DFT results

Formula; Space group; Theory; Result
HfZrSi2; Pmn21; PET-OMAD-S (machine-learned potential); "shear modulus (VRH average) 88.25 GPa; E_Hill 218.8 GPa"
Cs2SnI6; Fm-3m; GGA-PBEsol; formation energy from the elements -1.13 eV per atom